At the r²SCAN level, Nb2SiC in No. 194 shows an E_form of -0.61 eV atom⁻¹.
According to r2SCAN+U+rVV10, V(AsO4)F in No. 76 has an E_form of -1.95 eV atom⁻¹.
At the r2SCAN+rVV10 level, Be4SnS4 in No. 87 shows an E_form of -0.61 eV atom⁻¹.
According to r²SCAN, NbWB2 in I41md has an E_form of -0.64 eV atom⁻¹.
At the r²SCAN level, MgVMo3N6 in No. 188 shows an E_form of -0.87 eV atom⁻¹.
According to r2SCAN+rVV10, LuMgTiH7 in No. 20 has an E_form of -0.34 eV atom⁻¹.
At the r2SCAN+rVV10 level, GeWO5 in No. 7 (spin-restricted) shows an E_form of -2.03 eV atom⁻¹.
At the r²SCAN level, AlPO4 in No. 82 shows an E_form of -2.55 eV atom⁻¹. As measured, AlPO4 (phase not stated) has a formation enthalpy of -1733.8 kJ/mol (single crystal, 298 K).
At the r²SCAN level, AlHfVO6 in Pna21 shows an E_form of -3.15 eV atom⁻¹.
According to r2SCAN+U, CuO in No. 15 has an E_form of -0.73 eV atom⁻¹. Experiment gives CuO (tenorite, C2/c) a formation enthalpy of -157.3 kJ/mol (298 K).
According to r2SCAN+rVV10, S in No. 148 has an E_form of 0.04 eV atom⁻¹. As measured, S (monoclinic β, P21/c) has a formation enthalpy of 0.3 kJ/mol (relative to rhombic sulfur).
At the r²SCAN level, Ti6CuGa in No. 187 shows an E_form of -0.16 eV atom⁻¹.
At the r2SCAN+rVV10 level, SiP2N4S in No. 4 shows an E_form of -0.63 eV atom⁻¹.
At the r2SCAN+rVV10 level, B3N3I2 in Pc shows an E_form of -1.05 eV atom⁻¹.
At the r²SCAN level, LiAl(SeO4)2 in P-4 shows an E_form of -1.41 eV atom⁻¹.
At the r²SCAN level, Sc3ZrN in P-3m1 shows an E_form of -0.86 eV atom⁻¹.
According to r²SCAN, Ta7B2 in No. 10 has an E_form of -0.32 eV atom⁻¹.
According to r2SCAN+U, Cu2Co3O5 in No. 12 has an E_form of -1.05 eV atom⁻¹.
According to r²SCAN, Al3TiO5N in No. 1 has an E_form of -2.92 eV atom⁻¹.
According to r²SCAN, MnCo8 in No. 139 has an E_form of -0.01 eV atom⁻¹.
At the r²SCAN level, Ta3CN in R3m shows an E_form of -0.82 eV atom⁻¹.
At the r²SCAN level, La2Fe5Ir12 in No. 166 shows an E_form of -0.27 eV atom⁻¹.
At the r²SCAN level, Sc3WN5 in No. 11 shows an E_form of -1.60 eV atom⁻¹.
According to r2SCAN+rVV10, Co2PdBi in No. 26 has an E_form of -0.09 eV atom⁻¹.